DFT results

Calculations on the (11-20) surface of manganese aluminum silicide (MnAl2Si) [P6_3/mmc] with r2SCAN yield a specific surface energy of 1.35 J/m^2.

Calculations on the (100) surface of Sr5W3O14 [Aea2] with r2SCAN yield a specific surface energy of 0.93 J/m^2.

With r2SCAN, we obtain for the (10-10) surface of scandium aluminum nitride (Sc9Al3N2) [P-3m1] a specific surface energy of 1.53 J/m^2.

With r2SCAN, we obtain for the (221) surface of Mg2CdZn2Se5 [C2] a specific surface energy of 0.46 J/m^2.

Calculations on the (11-2) surface of FeCo4Ga [C2/m] with r2SCAN yield a specific surface energy of 2.15 J/m^2.

Calculations on the Li2TaN2F(001) surface [Pmmn] with r2SCAN+rVV10 yield a specific surface energy of 0.75 J/m^2.

Calculations on the (101) surface of SrCaSn intermetallic [Pnma] with r2SCAN+rVV10 yield a specific surface energy of 0.79 J/m^2.

Calculations on the (111) surface of PaRhAl5 [P4/mmm] with r2SCAN yield a specific surface energy of 1.81 J/m^2.